First-principles data

* HfTiP (P-62m), +1% uniaxial strain along [11-20]: DFT (PBEsol) R(589 nm) 58.67 %, refractive index n (λ = 589 nm) 2.708, refractive index n (λ = 193 nm) 2.119, absorption index k at 193 nm 2.109
* Zr₂Ti₂O (P4/mmm), -0.8% biaxial strain parallel to (110): r2SCAN meta-GGA R(589 nm) 58.95 %, refractive index n (λ = 589 nm) 3.304, absorption index k at 589 nm 3.698, refractive index n (λ = 193 nm) 1.027, absorption index k at 193 nm 1.871
* h-Al₂Ti: r2SCAN meta-GGA R(589 nm) 56.11 %, refractive index n (λ = 589 nm) 3.217, absorption index k at 589 nm 3.396, refractive index n (λ = 193 nm) 1.488, absorption index k at 193 nm 3.113
* GaIn₅P₃Sb₃ (Pmm2), in the unit cell of In₅GaAs₃Sb₃: r2SCAN meta-GGA R(589 nm) 37.95 %, refractive index n (λ = 589 nm) 3.863, refractive index n (λ = 193 nm) 0.943, absorption index k at 193 nm 2.180
* Ga₅FeNb (P4/mmm), in the unit cell of ZrFeGa₅: SOGGA R(589 nm) 48.64 %, refractive index n (λ = 589 nm) 3.106, absorption index k at 589 nm 2.707, refractive index n (λ = 193 nm) 1.167, absorption index k at 193 nm 3.001
* CaBi2HfO6 (R3), at 8 GPa: HSE06+BSE R(589 nm) 19.23 %, refractive index n (λ = 589 nm) 2.562
* GaNiO₃ (P6₃/mmc), in the unit cell of MnGaO₃: r2SCAN meta-GGA R(589 nm) 22.11 %, refractive index n (λ = 589 nm) 1.609, absorption index k at 589 nm 1.207, refractive index n (λ = 193 nm) 1.347, absorption index k at 193 nm 0.739
* Ga₂Ca₃O₆ (I4/mmm), +2% strain along the [100] axis, no transverse cell relaxation: TASK R(589 nm) 8.239 %, refractive index n (λ = 589 nm) 1.805, absorption index k at 589 nm 0.000, refractive index n (λ = 193 nm) 2.046, absorption index k at 193 nm 0.187
* GaIn₃NPAs₂ (Cm): r2SCAN meta-GGA R(589 nm) 33.87 %, refractive index n (λ = 589 nm) 3.572, absorption index k at 589 nm 0.837, refractive index n (λ = 193 nm) 1.691, absorption index k at 193 nm 2.548
* 4H-Ge (P6₃/mmc), [112̄0]–[11̄00] shear strain: +4.5%: TPSS (remark: doubtful: the k-mesh, or the interpolation on it, may be too coarse) R(589 nm) 48.77 %, refractive index n (λ = 589 nm) 4.747; vs measured: unstrained Ge (diamond, Fd-3m): refractive index 4 (298 K)
* MoW₂S₂Se₂Te₂ (P3m1), -3% biaxial strain parallel to (0001): r²SCAN+D3(BJ) R(589 nm) 39.34 %, refractive index n (λ = 589 nm) 4.167, absorption index k at 589 nm 0.883, refractive index n (λ = 193 nm) 2.028, absorption index k at 193 nm 2.297
* Ru6Al4SiGe (C2/m), -0.5% uniaxial strain along [100]: DFT (PBEsol) R(589 nm) 31.62 %, refractive index n (λ = 589 nm) 2.737, absorption index k at 589 nm 1.430, refractive index n (λ = 193 nm) 2.853, absorption index k at 193 nm 1.531
* Pb2FeTaO6 (P4/mmm), -3.6% biaxial strain in the (110) plane: r2SCAN meta-GGA (remark: not the ground state) R(589 nm) 22.28 %, refractive index n (λ = 589 nm) 2.787, refractive index n (λ = 193 nm) 2.232, absorption index k at 193 nm 1.989
* MoV₂Ge₂Si₄ (C2), 6 GPa: DFT (PBEsol) R(589 nm) 50.13 %, refractive index n (λ = 589 nm) 4.488, refractive index n (λ = 193 nm) 1.946, absorption index k at 193 nm 3.785
* Na₂Cd₂GeSn (P6̄m2): r2SCAN meta-GGA R(589 nm) 41.07 %, refractive index n (λ = 589 nm) 2.910, absorption index k at 589 nm 2.113, refractive index n (λ = 193 nm) 0.588, absorption index k at 193 nm 1.791
* Mo₂V (P2₁/m): DFT (PBEsol) R(589 nm) 62.29 %, refractive index n (λ = 193 nm) 0.797